DFT results

PET-OMAD-S (machine-learned potential) run on Cd5Be3Te8 in Cm finished: bulk modulus B0 = 45 GPa
SevenNet-l3i5 (machine-learned potential) run on Hf2TiO6 in No. 71 (remark: without LO-TO splitting) finished: highest phonon wavenumber at q = 0 (without LO–TO splitting) = 646 cm⁻¹
DFT-LDA run on Nb2CN in P4/mmm, +0.5% biaxial strain in the (001) plane finished: theoretical band gap = 0.0 eV
GFN1-xTB (tight binding) run on Al3P2As in No. 119 finished: lowest ω_opt(Γ) (< 0 if imaginary) = 82.00 cm⁻¹
DFT (PBEsol) run on Ti2HfMoC4 in No. 12, +2.4% strain along the [010] axis, no transverse cell relaxation finished: DOS within ~0.2 eV of EF = 0.325 states/eV per atom, strain-induced change in total energy = 9.703 meV atom⁻¹, uniaxial stress (+ tensile, − compressive) = 12.27 GPa
PBE+D3(BJ) run on Zn3S2Se in No. 156, (11-20) biaxial strain, ε = -2.4% finished: V/N = 20 Å³/atom
r2SCAN meta-GGA run on Ba2InSbO6 in No. 123 finished: CBM effective mass = 0.25 m0
SevenNet-l3i5+D3(BJ) (machine-learned potential) run on KLaSn2O6 in No. 123, +1.5% [001] uniaxial strain finished: strain-induced change in total energy = 2.266 meV atom⁻¹, uniaxial stress (+ tensile, − compressive) = 3.474 GPa